Calculated properties

At the r2SCAN level, Zn<sub>2</sub>SnO<sub>4</sub> (P<sub>4122</sub>) with 12.5% of the Zn sites occupied by W (3.1×10²¹ cm⁻³) (uncharged dopants in a regular array, each next to 6 oxygen atoms, r2SCAN lattice as before doping, point symmetry 2 at the dopant, SOC ignored) (remark: not checked against measurements) shows a magnetic moment per dopant of 3 μB, a magnetic moment on W of 2.28 μB and a magnetic moment on W's neighbors of 0.16 μB.
According to LAK on r2SCAN geometries, rutile GeO2 (P42/mnm) with Mo on 2.08% of the Ge sites (7.5×10²⁰ cm⁻³) (periodic array of neutral dopants, at the undoped r2SCAN lattice, no spin-orbit coupling) (remark: not checked against measurements) has a magnetic moment per dopant of 2 μB, a magnetic moment on Mo of 1.69 μB and a magnetic moment on Mo's neighbors of 0.05 μB.
At the LAK on r2SCAN geometries level, Pb-substituted R3m InGaZnO<sub>4</sub> (In-site fraction 6.25%, dopant density 7.7×10²⁰ cm⁻³) (crystalline, Ga and Zn in distinct layers, ordered neutral dopants, lattice constants fixed at pristine r2SCAN values, SOC neglected) (remark: not checked against measurements; its carriers are neither clearly free nor bound) shows a magnetic moment per dopant of 0.99 μB, a magnetic moment on Pb of 0.32 μB and a magnetic moment on Pb's neighbors of 0.60 μB.
According to r2SCAN, cubic BN (F-43m) doped with Cd on 6.25% of the B sites (5.3×10²¹ cm⁻³) (periodic neutral impurities, r2SCAN lattice of the undoped host, spin-orbit coupling neglected) (remark: not checked against measurements; its carriers are neither clearly free nor bound) has a magnetic moment per dopant of 0.98 μB, a magnetic moment on Cd of 0.14 μB and a magnetic moment on Cd's neighbors of 0.46 μB.
According to TASK on r2SCAN geometries, AlSb (F-43m) with O on 6.25% of the Sb sites (1.1×10²¹ cm⁻³) (periodic array of neutral dopants, at the undoped r2SCAN+rVV10 lattice, site symmetry 3m, no spin-orbit coupling) (remark: not checked against measurements) has a magnetic moment per dopant of 1 μB, a magnetic moment on O of 0.03 μB and a magnetic moment on O's neighbors of 0.21 μB.
At the r2SCAN level, Si (Fd-3m) with Mn on 0.781% of the Si sites (3.9×10²⁰ cm⁻³) (periodic array of neutral dopants, at the undoped r2SCAN lattice, no spin-orbit coupling) (remark: not checked against measurements) shows a magnetic moment per dopant of 3 μB, a magnetic moment on Mn of 3.52 μB and a magnetic moment on Mn's neighbors of -0.31 μB.